Formula & Space group & Theory & Calculated bandgap [eV] \\
\hline
matlockite-type BaFCl & P4/nmm & HSE06@PBE & 6.81 \\